Simulation summary

crystal	system	functional	remark	sphere-integrated spin magnetization of the escaping fragment at 263.28 fs [μB]
amorphous HfO2 initially with 6.7 OH per nm², after 3.3 per nm² of the OH were replaced with F	recoil ejection of HfF2 from the surface, kick along the outward normal to the group HfF2 as a whole with ligands that it shared with its neighbours, which has 4 Hf-O and 1 F-Hf bonds to the surface and whose Hf lies 1.91 Å below the highest atom, 1.19 nm² cell at 0 K, one trajectory after a recoil of 13.9 eV, the departing fragment being the kicked atoms with any ligands that hung on them, less any that have broken away	r²SCAN molecular dynamics	may be off, as the trajectory didn't conserve energy well; a learned potential made the glass	0.00